First-principles data

Formula  Space group  Theory  Theoretical band gap [eV]
Rb<sub>2</sub>PbCl<sub>6</sub> (rubidium hexachloroplumbate)  #225  HSE06  2.40